Simulation summary

Compound & Symmetry & Functional & Mean atomic volume [Å3/atom] \\
\hline
KCd4V3O12 & Cc & r2SCAN & 14.0 \\
intermetallic Y$_4$Fe$_2$In$_5$ & P2/m, #10 & r2SCAN & 24.1 \\
intermetallic Pd$_3$Cu$_2$Au$_7$ & Fmmm, #69 & r2SCAN & 15.9 \\
intermetallic La$_3$U$_2$Tc$_4$ & C2/m, #12 & r2SCAN & 24.3 \\